Within r2SCAN on r2SCAN+rVV10 geometries, one H2 molecule in a-As2Se3 (remark: not checked against measurements; a learned potential made the glass) is found to have a solution energy at the most stable site (relative to the free gas, negative if bound, median of 5 cells) of 0.02 eV. Within r2SCAN on r2SCAN+rVV10 geometries, one HF molecule in a-GeO2 (remark: not checked against measurements; a learned potential made the glass) is found to have a solution energy at the most stable site (relative to the free gas, negative if bound, median of 5 cells) of -0.51 eV.